First-principles data

| Formula | Space group | Case | Theory | Remark | Base-10 logarithm of the diffusivity D (m²/s) at 100 °C | Base-10 logarithm of the diffusivity D (m²/s) at 400 °C | Base-10 logarithm of the diffusivity D (m²/s) at 800 °C | Apparent activation energy of the diffusion coefficient at 400 °C [eV] | Common logarithm of the diffusion frequency factor D₀ in m²/s at 400 °C |
|---|---|---|---|---|---|---|---|---|---|
| nickel silicide Ni3Si | Pm-3m | interstitial P diffusion, P kicks out Ni and takes its lattice site en route | r²SCAN + harmonic transition-state theory | not checked against measurements; the small cell strains the interstitial, raising its energy; the small cell strains the saddle, raising its energy; one saddle of the network is mostly a move of host atoms, with an assumed prefactor; one hop wasn't confirmed by a DFT saddle, so a barrier may be higher; most of the impurity would be trapped at vacancies, so a measured diffusivity would be lower | -14.5 | -11.3 | -9.8 | 0.53 | -7.3 |